Simulation summary

formula & space group & case & functional & remark & result \\
\hline
single Cu_Mo defect on a site 0.7 Å under the stepped (321) surface of Mo & - & - & rev-vdW-DF2 & - & Cu z-coordinate relative to the top atoms of the clean slab (positive towards vacuum) -0.77 Å; distance of Cu from the ideal lattice position 0.02 Å; shortest d(Cu–Mo) 2.62 Å; Bader charge on Cu -0.36 e; max. host atom displacement 0.08 Å \\
amorphous Al$_{2}$O$_{3}$ (OH density 7.2 nm⁻²) bearing the surface product of Mo(C$_{6}$H$_{6}$)$_{2}$ → Mo(C$_{6}$H$_{6}$)* + C$_{6}$H$_{6}$ & - & reaction Mo(C6H6)* + H2 → MoH(C6H6·H)*, supercell area of 1.11 nm² & r²SCAN+rVV10 & one patch of a glass that a learned potential made; the precursor's own reaction is doubtful; the slab has a lower form & H–C separation at the saddle point for the bond that forms 1.14 Å; Mo–H separation at the saddle point for the bond that forms 1.75 Å; interatomic H–H distance at the TS for a bond that breaks 2.55 Å; lower bound on the imaginary frequency of the transition state 338 cm⁻¹ \\
gas-phase reaction MoO2(tBu-amd)2 + NH3 → MoO2(NH2)(tBu-amd) + HtBu-amd & - & tBu-amd: N,N'-di-tert-butylacetamidinato & ωB97M-V//PBE0-D3(BJ) & not checked against measurements & reaction enthalpy at 298 K 35.0 kJ mol⁻¹; Gibbs free energy change of the reaction at 298 K and 1 bar 11 kJ mol⁻¹; Gibbs free energy change of the reaction at 500 K and 1 bar -8 kJ mol⁻¹; Gibbs free energy change of the reaction at 700 K and 1 bar -27 kJ mol⁻¹ \\
α-cristobalite SiO$_{2}$(101) with 4.9 Q3 silanols (single Si-OH) per nm² & - & reaction La-O-H* + HfCl4 → La-O-HfCl3* + HCl (next cycle's ligand exchange; following O-H* + LaCp3 → O-La(C5H5)2* + CpH and then O-La(C5H5)2* + H2O → O-La(C5H5)(OH)* + CpH and then O-La(C5H5)(OH)* + H2O → O-La(OH)2* + CpH; the grafted La is bonded to two O and two OH of the surface), surface supercell of 1.63 nm² & rev-vdW-DF2//r²SCAN+rVV10 & not checked against measurements; other bonds change too; the reference surface relaxed to a lower form & reaction energy ΔE, separated reactants → separated products -0.20 eV; E$_{rxn}$ with the gaseous product still adsorbed, relative to the separated reactants -0.53 eV; product desorption energy 0.33 eV \\
second transition state in the aqueous cleavage of the Si-N bond of Si(OSi(OH)3)(OH)2-NHSiH3 (a cluster model of nitride with silica on it) by HF with H3O⁺ & - & 3 further explicit waters, etchant at 1 mol/L, its parts already together, associative path; at this point: Si-N breaks & ωB97M-V/SMD//B3LYP-D4 & - & WBI of the Si–N bond to the leaving group 0.19; intrinsic atomic orbital partial charge on the central silicon atom 1.95 e; net atomic charge of the leaving N from IAO population analysis -0.98 e \\
amorphous In2O3 & - & O atom (bonded to 3 In at 2.07 to 2.16 Å), defect-free, quenched sample 2 & LAK on r²SCAN geometries & such values missed their lab check; a learned potential made the glass & C_Q (e²qQ/h) of ¹⁷O 3.46 MHz \\
reaction AgI(g) → Ag(g) + I(g) & - & - & PBE0-D3(BJ)//ωB97X-D3(BJ) & not checked against measurements; includes a large, rough spin-orbit shift & BDE at 0 K 2.39 eV \\
4H-silicon carbide & - & nearest-neighbor $\mathrm{Vac_{C}}$–$\mathrm{P_{C}}$ pair, 4H polytype, charge +2, spin 1/2, on the quasi-cubic site of C and the quasi-cubic site of C, about C1 symmetry, nucleus: C with 4 Si at 1.87 to 1.90 Å, 4.96 Å from the atom with the most spin, mean of 2 alike & r²SCAN on HSE06 geometries & in a test radical the isotropic part was over 25% off the all-electron value & A$_{iso}$(¹³C) 26.1 MHz; dipolar ¹³C hyperfine coupling constant T (A∥ = a$_{iso}$ + 2T) 3.45 MHz \\
gaseous dimethyl disulfide (Me2S2) & - & S atom (bonded to C and S; one of 2 alike), free molecule & r²SCAN+rVV10 & - & length of the S–C bond 1.81 Å; bonded S–S distance 2.03 Å \\
monoclinic hafnium oxide & #14 & $\mathrm{Co_{Hf}}$, charge -1, spin 2, about C1 symmetry, nucleus: O with 3 Hf at 2.12 to 2.21 Å and 1 Co at 2.26 Å, 2.26 Å from the atom with the most spin & r²SCAN on HSE06 geometries & - & quadrupolar coupling constant χ of oxygen-17 -1.13 MHz; local spin population from Voronoi analysis 0.065 electrons \\
Si(100) 2×1 with both atoms of every dimer bearing one H & - & etch step (*Si)2Si(OH)2 + H2O(g) + NH3(g) → (*Si)Si(OH)3 + *SiH + NH3(g) (H2O breaking the Si-Si back bond, with NH3 as the proton's relay; once the site has reacted with 1 H2O), cell area 1.18 nm² & r²SCAN+rVV10 & the saddle covers only part of the step & zero-point energy contribution to the activation energy from the adsorbed state -0.12 eV; ΔZPE of the transition state relative to the separated reactants 0.07 eV \\
isolated system of one neutral hafnium atom and one neutral osmium atom & - & in the lowest electronic state located & scalar-relativistic r²SCAN & - & energy difference ΔE between the second-lowest and lowest electronic configurations found at a separation of 1 Å 0.31 eV; energy difference ΔE between the second-lowest and lowest electronic configurations found at a separation of 1.1 Å 0.38 eV; energy difference ΔE between the second-lowest and lowest electronic configurations found at a separation of 1.2 Å 0.39 eV; energy difference ΔE between the second-lowest and lowest electronic configurations found at a separation of 1.3 Å 0.41 eV; energy difference ΔE between the second-lowest and lowest electronic configurations found at a separation of 1.4 Å 0.48 eV; energy difference ΔE between the second-lowest and lowest electronic configurations found at a separation of 1.5 Å 0.62 eV \\
TaB2 & P6/mmm & Al on Ta's site & optB86b-vdW on r²SCAN geometries & not checked against measurements & Al impurity formation energy, referenced to bulk Al and bulk Ta 2.05 eV \\
substitutional Ag on the Ta site in amorphous Ta$_{4}$N & - & avg. over sites & RPBE on r²SCAN geometries & not checked against measurements; a learned potential made the glass; sites were chosen for an easy hop of the host's atom & solute–vacancy binding energy for an adjacent Ta vacancy (positive = attraction) 0.20 eV \\
Σ77 (8-23)[11-2] symmetric tilt grain boundary in fcc Ir & - & - & DFT-r2SCAN & not checked against measurements & work of separation 4.68 J/m^2 \\
gas-phase ligand-exchange reaction MoOF4 + AlCl3 → MoOClF3 + AlCl2F & - & - & ωB97X-D3(BJ) & - & molar reaction entropy Δ$_{r}$S at T = 298 K and p = 1 bar 20.0 J/(mol K); ΔZPE of reaction -0.1 kJ mol⁻¹ \\
the gas-phase dissociative ionization e⁻ + NFCl → NF + Cl⁺ + 2 e⁻ & - & - & B2GP-PLYP-D3(BJ)//ωB97X-D3(BJ) & not checked against measurements & thermochemical threshold at 0 K 14.74 eV \\
the reaction TaBr5* + SiI3* → TaBr4* + SiBrI3* on Si-terminated TaSi2(10-12) & - & - & harmonic transition-state theory on optB88-vdW//rev-vdW-DF2 & the same calculation in rev-vdW-DF2 missed its lab check on barriers; the barrier may be far too high, as the path may not begin at the reactant's lowest pose; only an estimate, as no saddle converged & log10 of the forward rate constant in site⁻¹ s⁻¹ at 200 °C and unit coverages 1.7; log10 of the forward rate constant in site⁻¹ s⁻¹ at 300 °C and unit coverages 3.6; log10 of the forward rate constant in site⁻¹ s⁻¹ at 400 °C and unit coverages 5.0; log10 k$_{b}$ (s⁻¹ per site, unit coverages) at 300 °C 8.7 \\
decomposition of adsorbed CCC to adsorbed C2 and adsorbed atomic carbon on Al/Sc-terminated Al$_{3}$Sc(111) & - & - & harmonic transition-state theory on optB88-vdW//rev-vdW-DF2 & the same calculation in rev-vdW-DF2 missed its lab check on barriers & log10(k$_{1}$/s⁻¹), forward step, T = 200 °C 2.2; log10(k$_{1}$/s⁻¹), forward step, T = 300 °C 4.1; log10(k$_{1}$/s⁻¹), forward step, T = 400 °C 5.5 \\
amorphous gallium zinc oxide with an atomic Ga:Zn ratio of 5:1 & - & O atom (bonded to 2 Ga and 1 Zn; 3.13 Å from the defect) at interstitial H (charge -1; as a hydroxyl; nearest metals Ga at 2.5 Å, Ga at 2.6 Å, Ga at 2.6 Å, Ga at 2.7 Å and Ga at 2.8 Å) & DFT-r2SCAN & not checked against measurements; a learned potential made the glass; metals trap two of the electrons, and in HSE06 such forms are almost never as stable as charge +1; without the cell's charged background, about 0.2 eV higher per unit of positive charge; with the core hole its sign may differ & initial-state O 1s core-level binding energy shift relative to the O average in the defect-free film -0.08 eV; initial-state O 1s core-level binding energy shift relative to the same atom in the defect-free structure 0.21 eV \\
diamond-cubic Ge & Fd-3m & B on Ge's site next to a vacancy of Ge, at the measured lattice, charge 0, spin 1/2, about Cs symmetry, nucleus: Ge with 3 Ge at 2.45 to 2.47 Å, with the most spin & r²SCAN on HSE06 geometries & sensitive to the k-mesh; rough, as it's sensitive to the k-mesh; the isotropic part lacks core polarization & ⁷³Ge isotropic HF parameter a -168 MHz; ⁷³Ge anisotropic hf coupling A$_{aniso}$ (A∥ = A$_{iso}$ + 2A_aniso) -19.3 MHz \\
gas-phase reaction SnMe2(OH)2 → SnMe2(OH) + OH & - & - & ωB97M(2)//PBE0-D3(BJ) & not checked against measurements & bond dissociation enthalpy at 298 K 403.9 kJ mol⁻¹ \\
InGaZnO$_{4}$ (amorphous, low density, 4.75 g/cm³) & - & In atom (bonded to 5 O; to 6 O without the defect; 2.61 Å from the defect) at an O vacancy holding one H (charge -1; as H on metal; the missing O was bonded to 2 In, 1 Ga and 1 Zn; nearest metals Zn at 2.1 Å, Ga at 2.2 Å, In at 2.6 Å, Ga at 3.2 Å and In at 3.2 Å) & DFT-r2SCAN & not checked against measurements; a learned potential made the glass; it may ionize in a larger cell; metals trap two of the electrons, and in HSE06 such forms are almost never as stable as charge +1; includes a lasting rearrangement of the glass; without the cell's charged background, about 0.2 eV higher per unit of positive charge; with the core hole its sign may differ & initial-state In 1s core-level binding energy shift relative to the In average in the defect-free film 0.01 eV; initial-state In 1s core-level binding energy shift relative to the same atom in the defect-free structure 0.22 eV \\
ZrNi$_{2}$Al$_{5}$ & #139 & monocrystalline with (110) top facet, current flow along [1$\bar{1}$0], zero surface specularity & r²SCAN + a Boltzmann size-effect model & not checked against measurements; its bulk resistivity comes from a calculation that missed its lab check & resistivity at 295 K for a film thickness of 5 nm 26.6 μΩ·cm; resistivity at 295 K for a film thickness of 10 nm 19.1 μΩ·cm; resistivity at 295 K for a film thickness of 20 nm 14.9 μΩ·cm \\